Computed values

## HgGa2Se2, (010)-oriented slab, ~9 Å thick ({11-20} of the parent hexagonal lattice), outermost Se replaced by Te
DFT-PBEsol results
average nearest-neighbor distance: 2.589 Å
thickness t measured between outermost atomic centres: 8.226 Å
shortest interatomic distance between a substituted site and the remainder of the film: 2.503 Å

## Ta8W (space group I4/mmm, No. 139), neutral N in an interstitial position, W-rich limit, 27-atom supercell
r²SCAN+D3(BJ)-ATM results
formation energy: -2.91 eV

## Ni3InSn2 (space group P6/mmm), Pb substituting for In, 1 in 6
BEEF-vdW results
ΔE_sub: 0.73 eV

## Au5Ag5Sn2 (space group C2/m, No. 12), substitutional Pd on the Au site (next to 7 Ag, 3 Au and 2 Sn), substituted fraction x = 1/15
DFT (LDA) results
D(E) averaged from about 0.4 eV below to about 0.4 eV above E_F: 0.302 states/eV per atom

## Pb4SnS5 (space group I4/m, No. 87), (100) surface plane, d_slab = 4.6 Å
DFT-HSE06 results
computed E_g (direct): 0.821 eV

## hafnium tungstate (space group P-3m1, No. 164), free-standing 2D crystal, 1-layer slab
TASK results
electron affinity: 4.55 eV

## BaV2F6 (space group P-31m, No. 162), (11-20) surface plane, d_slab = 11.0 Å
HISS results
remark: not the ground state
computed bandgap energy: 3.74 eV

## Hg6S2Se3Te (space group P-4m2), neutral S vacancy, 24-atom cell, from the pure elements
DFT-r2SCAN results
formation energy: 1.00 eV

## Pb4Cd2Se3Te3 (space group Cm)
DFT-r2SCAN results
lattice parameter a: 14.47 Å
unit cell dimension b: 4.385 Å
lattice parameter c: 12.43 Å

## tungsten, substitutional Al impurity, substituted fraction x = 1/32
DFT-PBEsol results
ΔE_sub: -0.02 eV

## Li3CuCl4 (space group R3m, No. 160)
DFT-PBEsol results
remark: without LO-TO splitting
highest optical phonon frequency at Γ: 413 cm-1

## CuIn2 (space group I41/acd, No. 142), neutral Cu monovacancy, simulation box of 24 atoms
DFT-r2SCAN results
D(E) averaged from about 0.4 eV below to about 0.4 eV above E_F: 0.313 states/eV per atom